First-principles data

Task: estimate the r2SCAN-D4//ωB97X-D3(BJ) result for the gas-phase ion-pair formation e⁻ + Pt(CO)3(NH3) → Pt(CO)2(NH3)⁻ (as loosely held pieces) + CO⁺ + e⁻ (remark: not checked against measurements).
Answer: thermochemical onset at 0 K 13.92 eV

Q: What does ωB97M-V//ωB97X-D3(BJ) give for the gas-phase dissociative ionization e⁻ + InMe2(SiMe3) → InMe2 + SiMe3⁺ + 2 e⁻ (remark: not checked against measurements)?
A: The thermochemical onset at 0 K is 8.76 eV.

Task: estimate the B2GP-PLYP-D3(BJ)//ωB97X-D3(BJ) result for the gas-phase dissociative electron attachment e⁻ + iPrOH → OiPr + H⁻ (parent molecule: isopropanol) (remark: not checked against measurements).
Answer: thermochemical onset at 0 K 3.89 eV

Task: estimate the r2SCAN-D4//ωB97X-D3(BJ) result for the gas-phase dissociative ionization e⁻ + C2F5CH=CH2 → C2F5 + C2H3⁺ + 2 e⁻ (parent molecule: 3,3,4,4,4-pentafluoro-1-butene).
Answer: thermochemical onset at 0 K 12.92 eV